First-principles data

crystal	symmetry	functional	remark	result
tetragonal zirconium diselenide (ZrSe2)	I4/m, tetragonal	r2SCAN+rVV10	-	mean Bader basin volume (Zr) 13.4 Å³; mean Bader basin volume (Se) 34.3 Å³
orthorhombic Hf5TaCo6	Immm, orthorhombic	r2SCAN	-	states at the Fermi level 0.51 per eV per atom
tetragonal CaY2Ag	P4mm, tetragonal	r2SCAN	-	nearest neighbours (Y–Ag) 3.08 Å; nearest neighbours (Ca–Ag) 3.25 Å; nearest neighbours (Y–Y) 3.56 Å
KNa2AsS4	I-42m	r2SCAN+rVV10	-	distance to the next valence band 0.00 eV
cubic V6InSi	Pm-3, cubic	r2SCAN	-	reflectance (450 nm) 56 %; reflectance (550 nm) 58 %; reflectance (633 nm) 59 %; reflectance (650 nm) 59 %
hexagonal Ta2MnAl3	P63/mmc, hexagonal	r2SCAN	-	mean Bader charge (Ta) 0.34 e; mean Bader charge (Mn) -1.58 e
monoclinic BaPt2As2	P21/m, monoclinic	r2SCAN	-	mean Bader basin volume (Ba) 23.6 Å³; mean Bader basin volume (Pt) 22.3 Å³; mean Bader basin volume (As) 18.9 Å³
tetragonal La3CuZn2	P4/mmm, tetragonal	r2SCAN	-	reflectance (450 nm) 62 %; reflectance (550 nm) 60 %; reflectance (633 nm) 58 %; reflectance (650 nm) 58 %
Fe4Ni15Sb	P4/mmm	r2SCAN	-	sizes of spin moments (with spin-orbit coupling, Fe) 3.21 μB
monoclinic Na2PbNpBr8	P2/m, monoclinic	r2SCAN+rVV10	-	hole mass (along [101]) 0.31 m_e; hole mass (along b) 5.4 m_e
TaNi2Te2Se	P21/m	r2SCAN+rVV10	-	electrons per atom (filled shells, Te 5p) 4.2; band centre from the Fermi level (filled shells, Te 5p) -3.50 eV; electrons per atom (filled shells, Se 4p) 4.4; band centre from the Fermi level (filled shells, Se 4p) -4.04 eV
tetragonal Y3Ag2Zn	P4/mmm, tetragonal	r2SCAN	-	states at the Fermi level 0.63 per eV per atom
orthorhombic Sr2AuIn3	Fmmm, orthorhombic	r2SCAN	-	absorption of a small sphere in water (400 to 700 nm) 28 μm²/μm³; absorption of a small sphere in water (700 to 1350 nm) 4.8 μm²/μm³
Sr4SnN4	P-1	r2SCAN	-	calculated band gap 1.1 eV
rhombohedral K3Cr3TaSe8	R-3m, rhombohedral	r2SCAN+rVV10	-	sizes of spin moments (with spin-orbit coupling, Cr) 3.04 μB; sizes of spin moments (with spin-orbit coupling, Ta) 0.50 μB; net spin moment (with spin-orbit coupling) 9.97 μB per formula unit
orthorhombic CaIn3Sn2	Cmmm, orthorhombic	r2SCAN	-	mean Bader charge (Ca) 1.32 e; mean Bader charge (In) -0.21 e; mean Bader charge (Sn) -0.34 e
rhombohedral Ba2Cu12Zn5	R-3m, rhombohedral	r2SCAN	-	states at the Fermi level 0.48 per eV per atom
hexagonal HfNi2Zn3	P6/mmm, hexagonal	r2SCAN	-	nearest neighbours (Zn–Zn) 2.42 Å; nearest neighbours (Ni–Zn) 2.47 Å; nearest neighbours (Hf–Ni) 2.80 Å
tetragonal ScAu4Zn3	P4/mmm, tetragonal	r2SCAN	-	elastic constant (C11) 181 GPa; elastic constant (C12) 75.4 GPa; elastic constant (C13) 118 GPa; elastic constant (C33) 136 GPa; elastic constant (C44) 49.2 GPa; elastic constant (C66) 10.9 GPa
tetragonal CdAlCrO4	P4122, tetragonal	r2SCAN+U	-	electrons per atom (filled shells, Cd 4d) 9.9; band centre from the valence band top (filled shells, Cd 4d) -6.78 eV; electrons per atom (filled shells, Al 3p) 0.6; band centre from the valence band top (filled shells, Al 3p) -4.30 eV; electrons per atom (filled shells, Cr 3d) 4.1; band centre from the valence band top (filled shells, Cr 3d) -1.78 eV
orthorhombic Fe5NiPt4	Pmmm, orthorhombic	HSE06	-	calculated band gap 0.0 eV
monoclinic TlMgMnCl5	C2/c, monoclinic	r2SCAN+U+rVV10	-	nearest neighbours (Mn–Cl) 2.36 Å; nearest neighbours (Mg–Cl) 2.42 Å; nearest neighbours (Tl–Cl) 3.11 Å
C15H9NO2	P-1	r2SCAN+SOC	-	valence spin splitting 0.00 meV; valence spin splitting coefficient α 0.00 eV Å; conduction spin splitting 0.00 meV; conduction spin splitting coefficient α 0.00 eV Å
tetragonal BaCo4Ge6	I-42m, tetragonal	r2SCAN	-	nearest neighbours (Co–Ge) 2.32 Å; nearest neighbours (Ba–Ge) 3.13 Å
orthorhombic BaAg2GaS4	I222, orthorhombic	r2SCAN	-	formation energy -1.0 eV per atom
tetragonal PtCu5Au4	P4/mmm, tetragonal	r2SCAN	metallic, and in good metals electrons carry most of the heat	bulk over shear modulus 4.18; longitudinal sound speed 3.83 km/s; transverse sound speed 1.63 km/s; mean sound speed 1.84 km/s; Debye temperature 226 K; minimum lattice thermal conductivity 0.67 W/(m K)
LiCaSn	P-6m2	r2SCAN	-	plasma frequency 2.49 eV; rms Fermi velocity 4.24 ×10⁵ m/s; resistivity times mean free path 35.6 ×10⁻¹⁶ Ω m²; lowest plasma frequency 2.26 eV; highest plasma frequency 2.59 eV; resistivity times mean free path along best axis 31.6 ×10⁻¹⁶ Ω m²
orthorhombic SrLaAgSe2S	Cmcm, orthorhombic	r2SCAN+rVV10	-	field gradient Vzz (Ag) 1.95 ×10²¹ V/m²; field gradient's asymmetry (Ag) 0.47; field gradient Vzz (Sr) -2.86 ×10²¹ V/m²; field gradient's asymmetry (Sr) 0.36; quadrupole coupling size (Sr) 21.1 MHz; highest NQR line (Sr) 3.48 MHz
orthorhombic AuGe2	Pnnm, orthorhombic	r2SCAN	-	elastic constant (C44) 23.3 GPa; elastic constant (C55) 63.3 GPa; elastic constant (C66) 52.9 GPa
orthorhombic Sc6NbAl5	Immm, orthorhombic	r2SCAN	-	field gradient Vzz (Nb) -3.92 ×10²¹ V/m²; field gradient's asymmetry (Nb) 0.88; quadrupole coupling size (Nb) 30.3 MHz; highest NQR line (Nb) 4.72 MHz
orthorhombic Ba2ZnS3	Pnma, orthorhombic	r2SCAN+rVV10	-	elastic constant (C44) 26.0 GPa; elastic constant (C55) 32.0 GPa; elastic constant (C66) 27.0 GPa
tetragonal MgTi2FeIr2Ga2	P-4m2, tetragonal	r2SCAN	-	sizes of spin moments (with spin-orbit coupling, Fe) 2.57 μB